DFT results

Q: What does DFT-LDA give for orthorhombic Bi2S2Se (space group Pnnm) (remark: doubtful: it includes the strain energy of another functional's geometry)?
A: The formation energy per atom is -0.4 eV/atom.

Task: estimate the SevenNet-l3i5+D3(BJ) (machine-learned potential) result for C24H15F6O8PSe8 (space group P-1).
Answer: formation energy per atom -0.4 eV/atom

Q: What does vdW-DF-C09 give for monoclinic Ba4Au2O (space group P2_1/m) (remark: doubtful: it includes the strain energy of another functional's geometry)?
A: The formation energy per atom is -1.1 eV/atom.

Task: estimate the PET-OMat-S (machine-learned potential) result for tetragonal Sn8GePb7 (space group P-4).
Answer: formation energy per atom 0.2 eV/atom

Q: What does GGA-PBEsol give for monoclinic Cs2PbGe2Te4 (space group C2/m)?
A: The formation energy per atom is -0.5 eV/atom.

Q: What does r²SCAN give for rhombohedral Al5N3PBi (space group R3m)?
A: The formation energy per atom is -0.8 eV/atom.

Q: What does GGA-PBEsol give for tetragonal Ba2CdIn7 (space group P-4m2)?
A: The formation energy per atom is -0.4 eV/atom.

Task: estimate the WC result for monoclinic Cs2KHSe2O8 (space group C2/m) (remark: doubtful: it includes the strain energy of another functional's geometry).
Answer: formation energy per atom -1.1 eV/atom

Q: What does SOGGA give for cubic Ba2LuRuO6 (space group Fm-3m) (initial symmetry P-1) (remark: not the ground state)?
A: The formation energy per atom is -2.5 eV/atom.

Task: estimate the DFT-LDA result for cubic copper(I) tetracyanoborate (space group P-43m) (remark: doubtful: it includes the strain energy of another functional's geometry).
Answer: formation energy per atom 0.2 eV/atom

Task: estimate the OFR2 result for monoclinic CrV2NbN4 (space group C2/m) (remark: doubtful: it includes the strain energy of another functional's geometry).
Answer: formation energy per atom -1.1 eV/atom

Task: estimate the PET-MAD-S 1.6 (machine-learned potential) result for hexagonal Ti6Ge2Pt (space group P-62m).
Answer: formation energy per atom -0.7 eV/atom

Task: estimate the HSE result for cubic YGaH6 (space group Fm-3m).
Answer: formation energy per atom 0.0 eV/atom

Task: estimate the r²SCAN result for LaNiO3 (space group Pm-3m).
Answer: formation energy per atom -2.4 eV/atom

Q: What does HSE give for tetragonal GdNiO2 (space group P4/mmm)?
A: The formation energy per atom is -2.3 eV/atom.

Task: estimate the HSE result for CaBe2Ge2-type UCo2P2 (remark: doubtful).
Answer: formation energy per atom -1.0 eV/atom